Relaxed structures from a DFT study of these cases:
- a 2-atom Co cluster on α-cristobalite SiO2(101) with 4.9 NH2 per nm²
- a single Co adatom on α-cristobalite SiO2(101) with 4.9 NH2 per nm²
- a 3-atom Co cluster on α-cristobalite SiO2(101) with 4.9 NH2 per nm²
- a 4-atom Co cluster on α-cristobalite SiO2(101) with 4.9 NH2 per nm²
- a 5-atom Co cluster on α-cristobalite SiO2(101) with 4.9 NH2 per nm²
- a 6-atom Co cluster on α-cristobalite SiO2(101) with 4.9 NH2 per nm²

They can include metastable forms and reference structures, such as a clean host or a free molecule. Learned potentials proposed many of the starting structures, and made any amorphous part.

A slab (Co2H24N8O56Si32, net moment 4 μB), relaxed in r2SCAN+rVV10 with the first 40 atoms held:
122
Lattice="12.8567 0 0 -2.0524 12.6918 0 0 0 27.6" pbc="T T F"
H 7.08 2.814 2
H 3.353 5.987 2
H -0.375 9.16 2
H 8.755 12.333 2
H 1.73 0.184 2.474
H 10.859 3.357 2.474
H 7.132 6.53 2.474
H 3.405 9.703 2.474
O 5.86 1.102 3.332
O 2.133 4.275 3.332
O 11.262 7.448 3.332
O 7.535 10.621 3.332
Si 6.589 2.542 3.355
Si 2.862 5.715 3.355
Si -0.866 8.888 3.355
Si 8.264 12.061 3.355
Si 2.254 0.294 3.843
O 9.267 0.518 3.774
Si 11.383 3.467 3.843
O 5.539 3.691 3.774
Si 7.656 6.64 3.843
O 1.812 6.864 3.774
Si 3.929 9.813 3.843
O 10.941 10.037 3.774
O 0 2.816 3.898
O 9.129 5.989 3.898
O 5.402 9.162 3.898
O 1.675 12.335 3.898
Si 5.232 0.017 4.345
O 2.383 1.84 4.29
Si 1.505 3.19 4.345
O 11.512 5.013 4.29
Si 10.634 6.363 4.345
O 7.785 8.186 4.29
Si 6.907 9.536 4.345
O 4.058 11.359 4.29
O 7.806 2.578 4.414
O 4.078 5.75 4.414
O 0.351 8.923 4.414
O 9.48 12.096 4.414
Si 9.101 1.715 4.846
Si 5.379 4.894 4.848
Si 1.651 8.068 4.847
O 10.407 2.671 4.867
O 6.682 5.848 4.864
O 2.954 9.021 4.866
Si 10.776 11.239 4.851
O -0.773 12.19 4.865
O 5.259 0.643 5.833
O 1.553 3.81 5.841
O 10.671 6.984 5.835
O 6.935 10.176 5.824
O 8.88 1.097 6.319
O 5.191 4.32 6.343
O 1.453 7.496 6.343
O 10.553 10.675 6.347
Si 4.66 0.404 7.308
O 0.177 2.126 7.289
Si 0.93 3.555 7.305
O 9.23 5.378 7.333
Si 10.04 6.777 7.302
O 5.535 8.547 7.325
Si 6.333 9.955 7.3
O 1.803 11.694 7.328
O 9.044 7.998 7.631
O 3.656 1.615 7.676
O -0.094 4.752 7.662
O 5.315 11.158 7.65
Si 9.447 1.302 7.819
Si 2.013 7.672 7.85
Si -1.727 10.845 7.849
O 10.915 0.643 7.948
Si 5.73 4.522 7.855
O -0.26 10.18 7.937
O 7.187 3.849 8.037
O 3.481 7.025 7.993
O 9.592 2.881 8.131
O 5.864 6.078 8.264
O 2.12 9.224 8.293
O -1.594 12.402 8.278
O 5.836 0.422 8.413
Si 12.42 1.064 8.35
Si 8.728 4.232 8.359
O 11.228 6.762 8.408
Si 5.004 7.447 8.387
O 7.531 9.972 8.383
Si 1.25 10.587 8.374
O 2.08 3.572 8.453
Si 3.436 2.75 8.807
O 4.684 3.782 8.839
Si -0.304 5.912 8.772
O 0.99 6.887 8.83
Si 8.84 9.11 8.802
Si 5.115 12.274 8.816
O 8.449 0.571 8.851
O 10.14 10.077 8.872
N 12.411 1.823 9.895
N 5.234 8.088 9.947
N 9.08 4.751 9.955
N 1.411 11.222 9.953
H 9.069 5.749 10.15
H 5.08 9.08 10.099
H 0.942 12.105 10.125
H 0.477 2.034 10.263
N 3.201 1.989 10.322
N -0.569 5.169 10.31
N 8.638 8.345 10.31
N 4.908 11.548 10.34
Co 10.908 3.469 10.476
H 7.675 8.131 10.546
H 11.886 1.357 10.642
H 3.998 1.453 10.646
H 8.676 4.242 10.739
H 4.93 7.556 10.749
H 1.209 10.589 10.715
H 3.949 11.453 10.651
H 0.268 4.807 10.752
H 11.824 5.757 10.994
H 2.896 2.578 11.085
H 9.113 8.743 11.106
H 5.51 11.843 11.094
Co 10.26 2.607 12.406

A slab (Co2H24N8O56Si32, net moment 4 μB), relaxed in r2SCAN+rVV10 with the first 40 atoms held:
122
Lattice="12.8567 0 0 -2.0524 12.6918 0 0 0 27.6" pbc="T T F"
H 7.08 2.814 2
H 3.353 5.987 2
H -0.375 9.16 2
H 8.755 12.333 2
H 1.73 0.184 2.474
H 10.859 3.357 2.474
H 7.132 6.53 2.474
H 3.405 9.703 2.474
O 5.86 1.102 3.332
O 2.133 4.275 3.332
O 11.262 7.448 3.332
O 7.535 10.621 3.332
Si 6.589 2.542 3.355
Si 2.862 5.715 3.355
Si -0.866 8.888 3.355
Si 8.264 12.061 3.355
Si 2.254 0.294 3.843
O 9.267 0.518 3.774
Si 11.383 3.467 3.843
O 5.539 3.691 3.774
Si 7.656 6.64 3.843
O 1.812 6.864 3.774
Si 3.929 9.813 3.843
O 10.941 10.037 3.774
O 0 2.816 3.898
O 9.129 5.989 3.898
O 5.402 9.162 3.898
O 1.675 12.335 3.898
Si 5.232 0.017 4.345
O 2.383 1.84 4.29
Si 1.505 3.19 4.345
O 11.512 5.013 4.29
Si 10.634 6.363 4.345
O 7.785 8.186 4.29
Si 6.907 9.536 4.345
O 4.058 11.359 4.29
O 7.806 2.578 4.414
O 4.078 5.75 4.414
O 0.351 8.923 4.414
O 9.48 12.096 4.414
Si 9.102 1.721 4.842
Si 5.376 4.893 4.846
Si 1.65 8.066 4.847
O 10.408 2.672 4.867
O 6.681 5.847 4.866
O 2.955 9.019 4.867
Si 10.78 11.238 4.855
O -0.773 12.193 4.866
O 5.271 0.663 5.815
O 1.557 3.805 5.842
O 10.678 6.977 5.837
O 6.901 10.17 5.836
O 8.88 1.129 6.325
O 5.165 4.313 6.335
O 1.441 7.489 6.339
O 10.605 10.66 6.356
Si 4.71 0.374 7.293
O 0.27 2.069 7.313
Si 1.015 3.502 7.331
O 9.406 5.239 7.336
Si 10.117 6.69 7.32
O 5.633 8.428 7.327
Si 6.374 9.865 7.331
O 1.933 11.62 7.307
O 3.662 1.526 7.693
O 9.058 7.843 7.707
O 11.02 0.598 7.791
Si 9.546 1.241 7.792
O 7.272 3.81 7.846
Si 5.782 4.43 7.822
O -0.036 4.656 7.753
Si 2.053 7.615 7.829
O 5.312 10.981 7.828
O 3.526 6.957 7.885
O -0.168 10.153 7.944
Si -1.654 10.776 7.857
O 5.949 0.424 8.326
Si 12.495 0.994 8.346
O 9.672 2.789 8.257
Si 8.773 4.129 8.337
O 5.908 5.972 8.308
O 2.188 9.156 8.311
O 2.2 3.528 8.43
O 11.331 6.744 8.391
Si 5.035 7.332 8.357
O 7.616 9.899 8.361
Si 1.352 10.546 8.372
O -1.555 12.314 8.356
O 8.615 0.392 8.801
Si 3.517 2.67 8.845
O 4.825 3.623 8.829
Si -0.237 5.859 8.815
O 1.072 6.818 8.837
Si 8.9 9.021 8.817
Si 5.172 12.268 8.813
O 10.233 9.942 8.852
N 12.532 1.666 9.916
N 5.174 7.954 9.947
N 1.571 11.216 9.928
H 12.014 2.53 10.036
N 8.794 4.7 9.987
H 8.449 5.657 10.096
H 4.659 8.807 10.132
H 1.37 12.205 10.056
N -0.578 5.176 10.349
N 3.355 1.982 10.384
H 9.743 4.688 10.365
N 8.641 8.355 10.362
N 4.856 11.866 10.475
H 7.671 8.244 10.635
H 3.9 11.534 10.615
H 12.299 1.045 10.68
H 0.146 4.583 10.736
H 5.001 7.297 10.697
H 1.228 10.697 10.724
H 2.455 1.981 10.838
H 5.512 11.231 10.924
H 4.13 2.083 11.03
Co 7.648 3.299 11.036
H -0.88 5.821 11.067
H 9.198 8.68 11.137
Co 7.237 1.111 11.287

A slab (Co2H24N8O56Si32, net moment 4 μB), relaxed in r2SCAN+rVV10 with the first 40 atoms held:
122
Lattice="12.8567 0 0 -2.0524 12.6918 0 0 0 27.6" pbc="T T F"
H 7.08 2.814 2
H 3.353 5.987 2
H -0.375 9.16 2
H 8.755 12.333 2
H 1.73 0.184 2.474
H 10.859 3.357 2.474
H 7.132 6.53 2.474
H 3.405 9.703 2.474
O 5.86 1.102 3.332
O 2.133 4.275 3.332
O 11.262 7.448 3.332
O 7.535 10.621 3.332
Si 6.589 2.542 3.355
Si 2.862 5.715 3.355
Si -0.866 8.888 3.355
Si 8.264 12.061 3.355
Si 2.254 0.294 3.843
O 9.267 0.518 3.774
Si 11.383 3.467 3.843
O 5.539 3.691 3.774
Si 7.656 6.64 3.843
O 1.812 6.864 3.774
Si 3.929 9.813 3.843
O 10.941 10.037 3.774
O 0 2.816 3.898
O 9.129 5.989 3.898
O 5.402 9.162 3.898
O 1.675 12.335 3.898
Si 5.232 0.017 4.345
O 2.383 1.84 4.29
Si 1.505 3.19 4.345
O 11.512 5.013 4.29
Si 10.634 6.363 4.345
O 7.785 8.186 4.29
Si 6.907 9.536 4.345
O 4.058 11.359 4.29
O 7.806 2.578 4.414
O 4.078 5.75 4.414
O 0.351 8.923 4.414
O 9.48 12.096 4.414
Si 9.102 1.716 4.845
O 10.404 2.673 4.867
Si 5.377 4.893 4.853
O 6.682 5.846 4.866
Si 1.651 8.066 4.851
O 2.954 9.02 4.864
Si 10.779 11.24 4.851
O -0.774 12.193 4.865
O 5.271 0.659 5.821
O 1.547 3.823 5.826
O 10.635 6.983 5.84
O 6.935 10.194 5.812
O 8.887 1.102 6.322
O 1.455 7.499 6.348
O 5.195 4.333 6.359
O 10.584 10.677 6.354
Si 4.677 0.443 7.301
O 0.139 2.196 7.321
Si 0.941 3.602 7.301
Si 10.085 6.772 7.339
O 5.584 8.541 7.327
Si 6.335 9.972 7.285
O 1.844 11.72 7.344
O 9.317 5.349 7.422
O 3.661 1.65 7.638
O 5.304 11.159 7.64
O -0.052 4.819 7.652
O 9.054 7.962 7.716
Si 9.488 1.277 7.81
O 10.958 0.628 7.919
Si 5.736 4.517 7.873
Si 2.031 7.682 7.851
Si -1.686 10.864 7.853
O 7.208 3.866 8.038
O 3.51 7.045 7.964
O -0.221 10.207 7.972
O 9.625 2.849 8.171
O 5.869 6.07 8.304
O 2.15 9.239 8.274
O 7.562 10.033 8.336
O -1.564 12.419 8.283
O 5.88 0.479 8.38
Si 12.457 1.081 8.364
O 2.128 3.609 8.398
Si 8.749 4.188 8.382
O 11.3 6.82 8.398
Si 5.023 7.452 8.388
Si 1.298 10.611 8.391
Si 3.445 2.759 8.807
Si -0.261 5.937 8.816
Si 8.85 9.166 8.783
Si 5.123 12.288 8.798
O 8.498 0.539 8.857
O 4.738 3.738 8.88
O 1.046 6.901 8.863
O 10.165 10.097 8.871
N -0.25 1.735 9.932
N 5.251 8.117 9.941
N 1.51 11.246 9.958
H 12.291 2.691 10.069
N 8.892 4.658 10.057
H 4.981 9.086 10.091
H 1.304 12.231 10.103
N 3.202 2.014 10.317
N -0.584 5.179 10.305
N 4.877 11.554 10.313
N 8.491 8.53 10.359
H 9.783 4.372 10.463
H 7.483 8.547 10.536
H 2.236 1.921 10.609
H 8.17 4.25 10.647
H 3.906 11.443 10.584
H 12.326 1.165 10.717
Co 9.011 6.602 10.732
H 5.019 7.56 10.75
H 1.18 10.703 10.744
H 0.214 4.896 10.859
H 11.598 5.66 10.92
H 3.803 2.247 11.092
H 8.972 8.973 11.136
H 5.448 11.833 11.095
Co 9.974 6.529 12.681

A slab (Co2H24N8O56Si32, net moment 4 μB), relaxed in r2SCAN+rVV10 with the first 40 atoms held:
122
Lattice="12.8567 0 0 -2.0524 12.6918 0 0 0 27.6" pbc="T T F"
H 7.08 2.814 2
H 3.353 5.987 2
H -0.375 9.16 2
H 8.755 12.333 2
H 1.73 0.184 2.474
H 10.859 3.357 2.474
H 7.132 6.53 2.474
H 3.405 9.703 2.474
O 5.86 1.102 3.332
O 2.133 4.275 3.332
O 11.262 7.448 3.332
O 7.535 10.621 3.332
Si 6.589 2.542 3.355
Si 2.862 5.715 3.355
Si -0.866 8.888 3.355
Si 8.264 12.061 3.355
Si 2.254 0.294 3.843
O 9.267 0.518 3.774
Si 11.383 3.467 3.843
O 5.539 3.691 3.774
Si 7.656 6.64 3.843
O 1.812 6.864 3.774
Si 3.929 9.813 3.843
O 10.941 10.037 3.774
O 0 2.816 3.898
O 9.129 5.989 3.898
O 5.402 9.162 3.898
O 1.675 12.335 3.898
Si 5.232 0.017 4.345
O 2.383 1.84 4.29
Si 1.505 3.19 4.345
O 11.512 5.013 4.29
Si 10.634 6.363 4.345
O 7.785 8.186 4.29
Si 6.907 9.536 4.345
O 4.058 11.359 4.29
O 7.806 2.578 4.414
O 4.078 5.75 4.414
O 0.351 8.923 4.414
O 9.48 12.096 4.414
Si 9.106 1.724 4.842
Si 10.775 11.239 4.849
O 10.409 2.675 4.865
Si 5.375 4.892 4.853
O 6.679 5.846 4.864
Si 1.648 8.063 4.851
O 2.951 9.021 4.865
O -0.772 12.187 4.867
O 5.292 0.625 5.841
O 1.544 3.827 5.824
O 10.675 7.008 5.82
O 6.922 10.155 5.838
O 8.915 1.152 6.338
O 5.176 4.308 6.346
O 1.443 7.481 6.342
O 10.535 10.681 6.346
Si 4.682 0.42 7.315
O 0.184 2.168 7.327
Si 0.951 3.593 7.302
O 9.263 5.378 7.307
Si 10.072 6.778 7.294
Si 6.344 9.906 7.321
O 5.545 8.508 7.365
O 1.84 11.7 7.358
O 3.673 1.631 7.635
O 9.064 7.988 7.644
O -0.08 4.782 7.652
O 5.336 11.116 7.706
Si 9.503 1.367 7.827
Si 5.757 4.475 7.848
Si 2.014 7.65 7.848
Si -1.74 10.842 7.844
O -0.269 10.176 7.905
O 10.957 0.688 7.971
O 7.23 3.823 7.958
O 3.487 7.015 7.962
O 9.632 2.92 8.245
O 2.114 9.219 8.25
O 5.881 6.031 8.268
Si 1.237 10.567 8.336
O -1.594 12.387 8.298
O 5.866 0.426 8.431
Si 12.479 1.084 8.389
O 2.153 3.614 8.381
Si 8.741 4.27 8.363
O 11.263 6.775 8.382
Si 5.004 7.388 8.412
O 7.539 9.951 8.406
O 8.474 0.626 8.834
Si 3.456 2.748 8.801
Si -0.283 5.914 8.804
Si 8.853 9.091 8.817
Si 5.168 12.304 8.782
O 4.77 3.697 8.871
O 1.018 6.879 8.86
O 10.151 10.062 8.88
N -0.166 1.738 9.948
N 8.941 4.917 9.927
N 5.207 7.947 10.008
N 1.316 11.21 9.951
H 1.096 12.206 10.032
H -0.346 2.73 10.084
H 8.739 5.903 10.067
N 3.19 1.984 10.297
N -0.519 5.183 10.323
N 8.598 8.357 10.329
H 4.563 8.666 10.369
N 5.013 11.596 10.366
H 5.635 10.804 10.509
H 2.222 1.933 10.595
H 11.368 5.083 10.601
H 7.636 8.311 10.643
H 12.364 1.212 10.745
H 8.618 4.381 10.719
H 5.241 7.219 10.711
H 0.783 10.7 10.653
Co 3.141 10.85 10.813
H 3.81 2.151 11.073
H 0.053 5.49 11.095
H 9.235 8.532 11.089
H 5.19 12.239 11.133
Co 3.166 9.532 12.518

A slab (Co2H24N8O56Si32, net moment 4 μB), relaxed in r2SCAN+rVV10 with the first 40 atoms held:
122
Lattice="12.8567 0 0 -2.0524 12.6918 0 0 0 27.6" pbc="T T F"
H 7.08 2.814 2
H 3.353 5.987 2
H -0.375 9.16 2
H 8.755 12.333 2
H 1.73 0.184 2.474
H 10.859 3.357 2.474
H 7.132 6.53 2.474
H 3.405 9.703 2.474
O 5.86 1.102 3.332
O 2.133 4.275 3.332
O 11.262 7.448 3.332
O 7.535 10.621 3.332
Si 6.589 2.542 3.355
Si 2.862 5.715 3.355
Si -0.866 8.888 3.355
Si 8.264 12.061 3.355
Si 2.254 0.294 3.843
O 9.267 0.518 3.774
Si 11.383 3.467 3.843
O 5.539 3.691 3.774
Si 7.656 6.64 3.843
O 1.812 6.864 3.774
Si 3.929 9.813 3.843
O 10.941 10.037 3.774
O 0 2.816 3.898
O 9.129 5.989 3.898
O 5.402 9.162 3.898
O 1.675 12.335 3.898
Si 5.232 0.017 4.345
O 2.383 1.84 4.29
Si 1.505 3.19 4.345
O 11.512 5.013 4.29
Si 10.634 6.363 4.345
O 7.785 8.186 4.29
Si 6.907 9.536 4.345
O 4.058 11.359 4.29
O 7.806 2.578 4.414
O 4.078 5.75 4.414
O 0.351 8.923 4.414
O 9.48 12.096 4.414
Si 5.372 4.887 4.84
Si 1.651 8.066 4.849
Si 10.78 11.241 4.845
Si 9.103 1.722 4.858
O 10.411 2.67 4.861
O 6.675 5.846 4.867
O 2.955 9.019 4.864
O -0.773 12.193 4.865
O 5.258 0.66 5.822
O 1.548 3.821 5.827
O 10.681 6.976 5.845
O 6.94 10.148 5.839
O 5.119 4.258 6.301
O 1.465 7.5 6.35
O 10.58 10.666 6.339
O 8.903 1.176 6.365
Si 4.661 0.426 7.299
O 0.145 2.182 7.321
Si 0.943 3.587 7.299
O 9.29 5.267 7.262
Si 10.052 6.682 7.302
Si 6.322 9.952 7.311
O 1.842 11.692 7.317
O 5.51 8.552 7.367
O -0.063 4.805 7.636
O 5.328 11.168 7.645
O 3.617 1.602 7.662
O 9.039 7.899 7.671
Si 5.723 4.428 7.786
Si -1.706 10.854 7.84
Si 9.464 1.36 7.877
O 7.192 3.788 7.854
Si 1.994 7.686 7.865
O 10.931 0.691 7.987
O -0.238 10.207 7.98
O 5.856 6.021 8.102
O 3.458 7.023 8.051
O 9.583 2.907 8.329
Si 5.002 7.377 8.345
O 2.125 9.235 8.298
O -1.611 12.402 8.283
O 5.863 0.456 8.377
Si 12.452 1.091 8.386
O 2.121 3.6 8.402
Si 8.657 4.251 8.386
O 7.521 9.93 8.407
Si 1.283 10.619 8.39
O 11.193 6.686 8.463
Si 3.436 2.738 8.815
O 4.734 3.707 8.829
Si -0.287 5.9 8.81
Si 8.851 9.083 8.753
O 10.139 10.053 8.823
Si 5.121 12.294 8.806
O 8.47 0.565 8.879
O 0.969 6.922 8.852
N -0.176 1.737 9.947
N 8.519 4.995 9.9
Co 7.258 6.661 9.922
N 1.503 11.278 9.943
N 5.407 7.818 9.972
H -0.396 2.72 10.08
H 1.371 12.277 10.08
H 5.39 8.813 10.186
N -0.426 5.158 10.339
N 8.585 8.334 10.301
N 4.912 11.526 10.316
N 3.25 2.035 10.351
H 9.399 5.186 10.369
H 3.943 11.312 10.531
H 12.342 1.203 10.735
H 2.292 1.918 10.66
H 4.937 7.309 10.713
H 9.432 7.963 10.72
H 1.164 10.769 10.746
H 11.574 5.207 10.865
H 0.373 5.171 10.954
H 8.149 8.944 10.984
H 3.838 2.394 11.091
Co 7.006 4.704 11.078
H 5.344 11.974 11.111
H 5.793 4.396 12.003

A slab (Co2H24N8O56Si32, net moment 4 μB), relaxed in PBEsol with the first 40 atoms held:
122
Lattice="12.8567 0 0 -2.0524 12.6918 0 0 0 27.6" pbc="T T F"
H 7.08 2.814 2
H 3.353 5.987 2
H -0.375 9.16 2
H 8.755 12.333 2
H 1.73 0.184 2.474
H 10.859 3.357 2.474
H 7.132 6.53 2.474
H 3.405 9.703 2.474
O 5.86 1.102 3.332
O 2.133 4.275 3.332
O 11.262 7.448 3.332
O 7.535 10.621 3.332
Si 6.589 2.542 3.355
Si 2.862 5.715 3.355
Si -0.866 8.888 3.355
Si 8.264 12.061 3.355
Si 2.254 0.294 3.843
O 9.267 0.518 3.774
Si 11.383 3.467 3.843
O 5.539 3.691 3.774
Si 7.656 6.64 3.843
O 1.812 6.864 3.774
Si 3.929 9.813 3.843
O 10.941 10.037 3.774
O 0 2.816 3.898
O 9.129 5.989 3.898
O 5.402 9.162 3.898
O 1.675 12.335 3.898
Si 5.232 0.017 4.345
O 2.383 1.84 4.29
Si 1.505 3.19 4.345
O 11.512 5.013 4.29
Si 10.634 6.363 4.345
O 7.785 8.186 4.29
Si 6.907 9.536 4.345
O 4.058 11.359 4.29
O 7.806 2.578 4.414
O 4.078 5.75 4.414
O 0.351 8.923 4.414
O 9.48 12.096 4.414
Si 9.104 1.72 4.854
O 10.414 2.674 4.883
Si 5.378 4.892 4.856
O 6.688 5.848 4.882
Si 1.653 8.066 4.862
O 2.961 9.021 4.882
Si 10.783 11.237 4.871
O -0.767 12.195 4.882
O 5.278 0.663 5.821
O 6.886 10.172 5.846
O 1.564 3.796 5.856
O 10.674 6.95 5.857
O 8.873 1.135 6.347
O 5.153 4.32 6.352
O 1.453 7.509 6.372
O 10.613 10.673 6.388
Si 4.713 0.388 7.306
O 0.257 2.07 7.338
O 1.939 11.627 7.344
Si 1.013 3.502 7.352
O 9.379 5.246 7.419
Si 10.111 6.69 7.353
O 5.629 8.437 7.37
Si 6.367 9.882 7.355
O 3.655 1.548 7.682
O 9.057 7.867 7.704
O 11.017 0.592 7.818
Si 9.54 1.241 7.822
Si 5.768 4.437 7.848
O -0.036 4.673 7.756
O 7.252 3.788 7.872
Si 2.05 7.638 7.879
Si -1.66 10.792 7.905
O 5.295 10.992 7.869
O 3.525 6.968 7.962
O -0.168 10.17 8.016
O 5.954 0.47 8.344
O 9.666 2.787 8.317
O 5.919 5.978 8.346
Si 12.483 1.012 8.397
Si 8.743 4.118 8.406
O 11.325 6.757 8.432
Si 5.044 7.344 8.416
O 2.19 9.176 8.388
O 7.62 9.934 8.38
Si 1.356 10.576 8.439
O -1.561 12.328 8.427
O 2.179 3.524 8.484
O 8.627 0.384 8.847
Si -0.241 5.859 8.845
Si 8.89 9.025 8.84
Si 3.511 2.661 8.871
O 4.798 3.651 8.869
O 1.066 6.831 8.887
O 10.229 9.949 8.908
Si 5.162 12.29 8.856
N 12.512 1.699 9.964
N 5.229 7.95 10.017
N 1.598 11.277 9.987
H 12.016 2.591 10.062
N 8.728 4.623 10.083
H 1.404 12.287 10.088
H 8.452 5.609 10.215
H 4.733 8.825 10.206
N 3.394 1.917 10.399
N -0.577 5.145 10.374
N 8.583 8.317 10.368
H 9.668 4.525 10.494
N 4.776 11.93 10.516
H 7.582 8.22 10.575
H 3.8 11.596 10.604
H 12.244 1.086 10.734
H 0.178 4.565 10.751
H 5.017 7.282 10.761
H 1.222 10.777 10.793
H 2.503 1.96 10.893
H 4.206 2.055 11.019
Co 7.457 3.199 11.045
H 5.413 11.31 11.026
H -0.885 5.787 11.106
H 9.09 8.669 11.176
Co 7.035 1.262 11.282

A slab (Co2H24N8O56Si32, net moment 4 μB), relaxed in rev-vdW-DF2 with the first 40 atoms held:
122
Lattice="12.8567 0 0 -2.0524 12.6918 0 0 0 27.6" pbc="T T F"
H 7.08 2.814 2
H 3.353 5.987 2
H -0.375 9.16 2
H 8.755 12.333 2
H 1.73 0.184 2.474
H 10.859 3.357 2.474
H 7.132 6.53 2.474
H 3.405 9.703 2.474
O 5.86 1.102 3.332
O 2.133 4.275 3.332
O 11.262 7.448 3.332
O 7.535 10.621 3.332
Si 6.589 2.542 3.355
Si 2.862 5.715 3.355
Si -0.866 8.888 3.355
Si 8.264 12.061 3.355
Si 2.254 0.294 3.843
O 9.267 0.518 3.774
Si 11.383 3.467 3.843
O 5.539 3.691 3.774
Si 7.656 6.64 3.843
O 1.812 6.864 3.774
Si 3.929 9.813 3.843
O 10.941 10.037 3.774
O 0 2.816 3.898
O 9.129 5.989 3.898
O 5.402 9.162 3.898
O 1.675 12.335 3.898
Si 5.232 0.017 4.345
O 2.383 1.84 4.29
Si 1.505 3.19 4.345
O 11.512 5.013 4.29
Si 10.634 6.363 4.345
O 7.785 8.186 4.29
Si 6.907 9.536 4.345
O 4.058 11.359 4.29
O 7.806 2.578 4.414
O 4.078 5.75 4.414
O 0.351 8.923 4.414
O 9.48 12.096 4.414
Si 9.103 1.717 4.859
O 10.416 2.674 4.893
Si 5.377 4.889 4.864
O 6.689 5.847 4.892
Si 1.651 8.063 4.866
O 2.962 9.02 4.893
Si 10.781 11.234 4.874
O -0.766 12.194 4.892
O 5.277 0.666 5.828
O 6.897 10.176 5.848
O 1.558 3.814 5.852
O 10.676 6.976 5.852
O 8.87 1.113 6.346
O 5.153 4.298 6.358
O 1.435 7.479 6.367
O 10.595 10.645 6.381
Si 4.708 0.384 7.316
O 0.266 2.062 7.332
Si 1.003 3.51 7.347
Si 10.103 6.698 7.343
O 1.938 11.615 7.342
O 9.387 5.237 7.374
O 5.631 8.422 7.357
Si 6.362 9.876 7.353
O 3.64 1.539 7.701
O 9.032 7.859 7.714
O 11.031 0.555 7.806
Si 9.555 1.219 7.816
O -0.067 4.663 7.763
O 5.279 10.988 7.85
O 7.271 3.753 7.873
Si 5.786 4.41 7.853
O 3.534 6.917 7.917
Si 2.061 7.601 7.865
Si -1.645 10.758 7.888
O -0.158 10.111 7.966
O 9.702 2.774 8.292
O 5.947 5.96 8.34
O 5.944 0.463 8.37
Si 12.505 0.978 8.378
Si 8.773 4.107 8.378
O 11.316 6.767 8.431
Si 5.046 7.316 8.398
O 2.223 9.147 8.359
O 7.605 9.932 8.399
Si 1.361 10.534 8.416
O -1.516 12.304 8.389
O 2.18 3.551 8.471
O 8.626 0.38 8.845
Si 3.498 2.67 8.88
O 4.815 3.628 8.882
Si -0.255 5.859 8.852
O 1.073 6.811 8.889
Si 8.883 9.026 8.853
O 10.234 9.941 8.906
Si 5.162 12.275 8.858
N 12.53 1.642 9.962
N 5.183 7.925 10.005
N 1.558 11.208 9.984
H 11.983 2.498 10.092
N 8.768 4.631 10.051
H 1.335 12.203 10.112
H 8.437 5.598 10.182
H 4.657 8.779 10.2
N 3.327 1.952 10.418
H 9.717 4.59 10.449
N -0.605 5.161 10.389
N 8.608 8.335 10.396
N 4.834 11.894 10.528
H 12.31 0.997 10.722
H 5.005 7.247 10.747
H 7.624 8.229 10.654
H 3.869 11.563 10.669
H 0.125 4.564 10.777
H 1.207 10.672 10.778
H 2.413 1.969 10.865
H 5.491 11.26 10.99
H 4.099 2.072 11.079
Co 7.563 3.184 11.136
H -0.906 5.812 11.113
H 9.16 8.662 11.185
Co 7.175 1.219 11.415
